First-principles data

Task: estimate the DFT-r2SCAN result for a (10-11)-oriented surface of Co2CuSn4 (space group R-3m, no. 166) (10.5 Å film).
Answer: E_surf 1.05 J/m^2

Q: What does DFT-r2SCAN give for a neutral vacancy on the sulfur sublattice (site 2 of 2) in ordered Rb0.5K0.5ScS2 (space group P-6m2, no. 187) (32-atom cell) (remark: doubtful: the cells may be in different spin or electronic states, so their differences needn't come from the stated change)?
A: The mean radial displacement of the defect's first coordination shell (positive outward) is 0.087 Å and the maximum displacement of a host atom from its unrelaxed position is 0.087 Å.

Task: estimate the DFT-r2SCAN result for an iron-on-gold substitution in AlAu (space group Pnma, no. 62) (6.25% Fe) (remark: doubtful).
Answer: cell spin magnetic moment 1.573 Bohr magnetons

Task: estimate the SevenNet-0 (machine-learned potential) result for Fe3Ge4MnY2 (space group C222, no. 21).
Answer: K0 66 GPa

Q: What does DFT-r2SCAN give for a (010)-oriented surface of Hg3S2Te (space group Cc, no. 9) (6.5 Å film)?
A: The average distance from each atom to its closest neighbor is 2.565 Å, the separation of the film's two opposite outermost atomic planes is 5.140 Å and the minimum interatomic distance is 2.507 Å.

Q: What does DFT-r2SCAN give for a lead-on-magnesium substitution in MgPPt5 (space group P4/mmm, no. 123) (1 in 4)?
A: The length of lattice vector a is 3.933 Å, the c is 7.005 Å, the ⟨d⟩ from the doped site to its 12 NNs is 2.873 Å and the ΔV_atom/V_atom is 1.876 %.

Q: What does optB88-vdW give for an antimony-on-polonium substitution (site 1 of 3) in PoTl2 (space group P3, no. 143) (11.1% Sb) (remark: doubtful: the moment doesn't fit the electron count, so bands are partly filled on this k-mesh)?
A: The cell spin magnetic moment is 0.692 Bohr magnetons and the largest atomic spin magnetic moment is 0.084 Bohr magnetons.

Q: What does vdW-DF-C09 give for CaCoH6Li (space group F-43m, no. 216)?
A: The formation energy per atom is -0.55 eV atom⁻¹.